Simulation summary

formula	symmetry	functional	mean spin splitting at the Fermi level in r2SCAN [meV]
Rh3AlBi2	P-62m	r2SCAN with spin-orbit coupling	63